First-principles data

gaseous Ru(EtCp)(CO)2, name: dicarbonyl(ethylcyclopentadienyl)ruthenium by B2GP-PLYP-D3(BJ)//ωB97X-D3(BJ) (remark: not checked against measurements) -> vertical ionization energy 6.93 eV, adiabatic ionization energy (the cation is rearranged) 6.61 eV, vertical electron affinity 1.61 eV, adiabatic electron affinity 2.11 eV, anion vertical detachment energy 2.62 eV
gaseous SnBr, name: tin monobromide by r2SCAN-D4//ωB97X-D3(BJ) (remark: not checked against measurements) -> vertical ionization energy 7.21 eV, adiabatic ionization energy 7.16 eV, vertical electron affinity 1.36 eV, adiabatic electron affinity 1.50 eV, anion vertical detachment energy 1.58 eV
gaseous AlCl2(OtBu), name: (tert-butoxo)dichloroaluminium by B2GP-PLYP-D3(BJ)//ωB97X-D3(BJ) (remark: not checked against measurements) -> vertical ionization energy 10.67 eV, adiabatic ionization energy 9.67 eV, adiabatic electron affinity 0.86 eV, anion vertical detachment energy 2.30 eV
gaseous (CF3)2C=CH2, name: hexafluoroisobutene by r2SCAN-D4//ωB97X-D3(BJ) (remark: this method's mean absolute error is over its lab check's limit) -> vertical ionization energy 11.56 eV, adiabatic electron affinity 0.61 eV